Calculated properties

According to DFT-PBEsol, La2OsRhSi4 (Amm2) (+2% uniaxial strain along [100]) has a mean atomic volume of 18.8 A^3/atom.
At the AM05 level, YTiPt2 (P4/mmm, No. 123) (remark: doubtful: it includes the strain energy of another functional's geometry) shows a formation enthalpy of -0.96 eV atom⁻¹.
At the rev-vdW-DF2 level, CTe2 (carbon ditelluride) (P42/mnm, No. 136) (at 8 GPa) shows a mean atomic volume of 21.6 A^3/atom.
According to AM05, CaHfNb2O8 (I-4m2, No. 119) has a mean atomic volume of 13.7 A^3/atom.
At the hybrid DFT (HSE06) level, HP2-silicon disulfide shows a computed direct band gap of 3.899 eV.
At the r²SCAN+D3(BJ)-ATM level, Ge2H6O2Se (Cmcm, No. 63) shows a formation enthalpy of 0.00 eV atom⁻¹.
At the DFT-PBEsol level, Ta3W3Mo2 (Immm, No. 71) (-2.4% uniaxial strain along [001]) shows a computed E_gap of 0.00 eV.
At the DFT (r2SCAN) level, VW4Ge3 (I4/mcm) (+0.75% biaxial strain in the (001) plane) shows an E_strained − E_unstrained of 2.329 meV atom⁻¹ and a mean in-plane stress σ_∥ (positive = tensile) of 3.444 GPa.
According to PET-OMAD-S+D3(BJ) (machine-learned potential), Cd3Hg2Se4Te (R3m, No. 160) has a mean atomic volume of 28.6 A^3/atom.
At the SOGGA level, Hf6GaAs2 (P3, No. 143) shows a density of states within about 0.4 eV of the Fermi energy of 0.411 states/eV per atom.
According to r²SCAN+rVV10, MnCo3Pt2Ni2 (P-4m2, No. 115) has a density of states within about 0.2 eV of the Fermi energy of 0.576 states/eV per atom, a spin polarization near E_F of -51.44 % and a largest atomic spin magnetic moment of 3.768 μB.
According to DFT (r2SCAN), Hg2Zn3S4Se (I-4m2, No. 119) has a formation enthalpy of -0.62 eV atom⁻¹.
According to MACE-MPA-0 (machine-learned potential), RuCoCuAl (P4mm, No. 99) has a lowest optical-branch frequency at the BZ center (negative for an imaginary mode) of 157.2 cm-1.
At the OFR2 level, Ag2In5 (C2/m) shows a density of states within about 0.2 eV of the Fermi energy of 0.409 states/eV per atom.
At the DFT (r2SCAN) level, Ti2GaC MAX phase (P63/mmc, No. 194) (-2.4% uniaxial strain along [0001]) shows a mean atomic volume of 13.4 A^3/atom.
At the LDA (VWN) level, Au12Zn3Cu (Im-3m, No. 229) (remark: doubtful: the k-mesh, or the interpolation on it, may be too coarse) shows a density of states within about 0.4 eV of the Fermi energy of 0.336 states/eV per atom.